DFT results

AgCu2InSe4 (space group I-42m, tetragonal) was studied in DFT-r2SCAN, where its density equals 5.826 g cm⁻³, its average distance from each atom to its closest neighbor equals 2.441 angstrom, its lattice parameter along the a axis equals 5.764 angstrom, its lattice parameter c equals 11.42 angstrom and its ⟨d⟩ from the Cu site to its 4 NNs equals 2.389 angstrom.